Calculated properties

tetragonal Hf3O8Si (space group I-42m) by AM05 -> calculated energy gap 4.52 eV
monoclinic LiO6RuY2 (space group C2/m), pressure: 5 GPa by HSE -> calculated energy gap 2.17 eV
VRh2 (space group I4/mmm) by HSE -> calculated energy gap 0.00 eV
tetragonal CdHgSeTe (space group P-4m2), Pmm2 atomic arrangement with 33% mixed pairs by PBE0-1/3 -> calculated energy gap 1.53 eV
ZrRuSi (space group P-62m), +2.4% shear strain between [1-100] and [0001] by DFT-LDA -> calculated energy gap 0.00 eV [expt.: unstrained ZrRuSi (Fe2P type, P-62m): band gap = 0 eV (a metal, no gap)]
La2NiAl4Ge2 (space group I4/mmm), +2.4% biaxial strain in the (100) plane, other dimensions held by GGA-PBEsol -> calculated energy gap 0.00 eV
Rb2PbBr4 (space group C2/m) by HSE -> calculated energy gap 3.77 eV
monoclinic InS2Sb3Te4 (space group Pm) by HSE06+D3 -> calculated energy gap 0.67 eV
CaNi3Si2 (space group P6/mmm), -1% biaxial strain in the (10-10) plane by r²SCAN -> calculated energy gap 0.00 eV
VCu8 (space group I4/mmm) by HSE (remark: not the ground state) -> calculated energy gap 0.00 eV
VCd3 (space group Pm-3m), -1.5% uniaxial strain along [110] by PBEsol+SOC (remark: not the ground state) -> calculated energy gap 0.00 eV
tetragonal Ba2O4Ta (space group I4/mmm), +1.6% [001] uniaxial strain by HSE12s -> calculated energy gap 0.00 eV